Calculated properties

According to r²SCAN, an O atom (bonded to 1 In, 2 Ga and 1 Zn at 1.87 to 2.24 Å) in melt-quenched amorphous InGaZnO4 (quench rate 3 K/ps) (sample 8, generated by quenching, no defect introduced) (remark: such values missed their lab check; a learned potential made the glass) has a ¹⁷O NMR quadrupolar coupling parameter C_Q of -2.03 MHz and a η (EFG) of 0.72.